Computed values

HSE predicts that Ti_Hf–H_i in polar orthorhombic HfO2 (Pca2_1) (charge 0, spin 1/2, about C1 symmetry, nucleus: Hf with 7 O at 2.05 to 2.30 Å, 3.37 Å from the atom with the most spin) (remark: hardly checked against measurements for such a metal; the electron may be partly the host's own; the isotropic part lacks core polarization) has a ¹⁷⁷Hf principal hyperfine coupling constant (smallest in magnitude) of 4.42 MHz, a ¹⁷⁷Hf principal hyperfine coupling constant (middle by magnitude) of 4.75 MHz and a ¹⁷⁷Hf A-tensor eigenvalue of largest magnitude of 5.22 MHz.